First-principles data

V_Si near the SiO2/Si0.75Ge0.25(001) interface (Si0.75Ge0.25 pseudomorphic to Si), at a depth of 3.5 Å in the Si0.75Ge0.25 from interface 1 by r2SCAN meta-GGA (remark: one site in one model; one charge is only metastable; the defect moves or rebonds away from this site; a nearby site is lower; a lower state of another sort isn't counted; the same calculation in HSE06 missed its lab check) -> Fermi level position above the Si0.75Ge0.25 VBM where the stable charge state changes between +2 and +1 -0.09 eV